Computed values

| crystal | case | method | remark | reactive adsorption energy from the gas (negative if exothermic) [eV] |
|---|---|---|---|---|
| SiMe3Cl adsorbed on bare Si(100), with buckled dimers (p(2×2)) | coverage 0.85 per nm², reacted: split into SiC3H9 (on Si) and Cl (on Si), 1 Si-Cl bond opened | ωB97M-V//r²SCAN+rVV10 | the same calculation in r2SCAN+rVV10 missed its lab check; other products may be lower | -2.47 |
| SiH3/α-cristobalite SiO2(101), surface groups: 2.4 OSiMe3 nm⁻² + 2.4 OH nm⁻² | coverage 0.61 per nm², reacted: split into SiCH5 (with CH3 from the surface, unbound) and H (on Si), 1 Si-H bond opened | HSE06-D3//r²SCAN+rVV10 | not checked against measurements; one of several forms of this termination; other products may be lower | -0.32 |